Simulation summary

We ran r2SCAN+rVV10 on the (100) face of Ba2P2S6 (barium hexathiohypodiphosphate) in P2_1/c, no. 14 (S-terminated, with S and Ba beneath, from the bulk band edges) and found that its CBM depth below vacuum is 2.28 eV.

When a (10-11)-oriented Sc3VO6 surface in R-3, no. 148 (terminated by half a layer of V, with O beneath, from the bulk band edges) is calculated with r2SCAN+U, the CBM depth below vacuum is 3.20 eV.